- ordered Mg<sub>0.75</sub>Cd<sub>0.25</sub>Te (space group P-43m), C on the Mg site (C<sub>Mg</sub>), an ordered alloy: r2SCAN+rVV10 with HSE06 band edges zero phonon line (electron capture at charge +1) 1.76 eV, relaxation energy (electron capture at charge +1) 0.39 eV, mean phonon energy (electron capture at charge +1) 20 meV, lower bound on the Huang Rhys factor (electron capture at charge +1) 19.4, classical barrier to nonradiative capture (electron capture at charge +1) 1.18 eV, emission width at 300 K (electron capture at charge +1) 0.34 eV
- rhombohedral molybdenum(IV) sulfide, Pd on the Mo site (Pd<sub>Mo</sub>): HSE (remark: a lower state may be missing) zero phonon line (electron capture at charge 0) 0.78 eV, relaxation energy (electron capture at charge 0) 0.03 eV, emission peak if radiative (electron capture at charge 0) 0.75 eV, emission width at 300 K (electron capture at charge 0) 0.10 eV
- Al<sub>7</sub>BN<sub>8</sub> (space group Cm), Pt on the B site (Pt<sub>B</sub>), an ordered alloy: DD-RSH-CAM zero phonon line (electron capture at charge 0) 3.17 eV, relaxation energy (electron capture at charge 0) 0.72 eV, mean phonon energy (electron capture at charge 0) 80 meV, lower bound on the Huang Rhys factor (electron capture at charge 0) 9.0, classical barrier to nonradiative capture (electron capture at charge 0) 2.10 eV, emission peak if radiative (electron capture at charge 0) 2.45 eV
- ordered Mg<sub>0.125</sub>Zn<sub>0.875</sub>Se (space group F-43m), Cr on the Mg site (Cr<sub>Mg</sub>), an ordered alloy: DD-RSH-CAM (remark: this method missed its lab check on levels) zero phonon line (electron capture at charge +1) 2.73 eV, relaxation energy (electron capture at charge +1) 0.41 eV, mean phonon energy (electron capture at charge +1) 26 meV, lower bound on the Huang Rhys factor (electron capture at charge +1) 15.8, classical barrier to nonradiative capture (electron capture at charge +1) 3.26 eV, emission peak if radiative (electron capture at charge +1) 2.32 eV